Simulation summary

## Fe4Ni2PdPt (P4/mmm), 1 + 1 superlattice
WC results
density of states within about 0.4 eV of the Fermi level: 0.804 states/eV per atom
spin polarisation near the Fermi level: -27.60 %
largest spin moment on one atom: 2.761 μB